SnCd5Li6Sb4(322) slab (No. 1) / r2SCAN+rVV10 / surface energy σ: 0.59 J/m^2
baddeleyite-type NbON (P21/c), (100) surface / r2SCAN / surface energy σ: 1.31 J/m^2
Y4Ba3O9(02-27) slab (No. 146) / r2SCAN / surface energy σ: 1.02 J/m^2
BiGeTe4(01-12) slab (No. 164) / r2SCAN / surface energy σ: 0.30 J/m^2
ZnSiAs2 (P-42c), (102) surface / r2SCAN+rVV10 (remark: may be polar) / surface energy σ: 0.94 J/m^2
Ti2AgGdO6(210) slab (No. 31) / r2SCAN / surface energy σ: 1.01 J/m^2
TlIn5P6 (P31m), (10-10) surface / r2SCAN+rVV10 / surface energy σ: 0.72 J/m^2
Rh2Te(114) slab (No. 139) / r2SCAN / surface energy σ: 1.00 J/m^2